{"compound": "WNbTa2C2", "space_group": "P3m1", "method": "PBEsol+DMFT", "largest screened d-shell local moment in the paramagnetic phase [μB]": 0.017, "maximum instantaneous local moment of a d shell [μB]": 1.678, "effective mass enhancement": 1.024}
{"compound": "Ta3C2", "space_group": "P-3m1", "method": "DFT-LDA", "formation energy [eV atom⁻¹]": -0.61}
{"compound": "Mg2Hg4Se5S", "space_group": "Cm", "system": "+0.75% biaxial strain in the (100) plane", "method": "DFT (r2SCAN)", "strain energy [meV atom⁻¹]": 0.660, "mean in-plane normal stress in the tension-positive convention [GPa]": 0.511}
{"compound": "AgV", "space_group": "Pmma", "method": "DFT (PBEsol)", "wavenumber of the lowest-lying optical phonon at the Brillouin zone centre (negative if imaginary) [cm^-1]": 79.85}
{"compound": "La4Se5S", "space_group": "P-1", "method": "PET-MAD-S 1.6 (machine-learned potential)", "V/N [Å^3/atom]": 33.7}
{"compound": "Ni2Mo", "space_group": "P6/mmm", "method": "DFT (r2SCAN)", "cell parameter a [Å]": 4.069, "cell parameter along the c axis [Å]": 2.513, "density ρ [g/cm³]": 9.832, "mean nearest-neighbour distance [Å]": 2.404}
{"compound": "Pb2SnS3", "space_group": "Immm", "system": "+1% biaxial strain in the (010) plane", "method": "SG4", "strain energy [meV atom⁻¹]": 2.356, "mean in-plane normal stress in the tension-positive convention [GPa]": 1.544}
{"compound": "Co6Zn3Si2Ge", "space_group": "Cmmm", "system": "+2% biaxial strain in the (001) plane", "method": "DFT (r2SCAN)", "wavenumber of the lowest-lying optical phonon at the Brillouin zone centre (negative if imaginary) [cm^-1]": 116.1}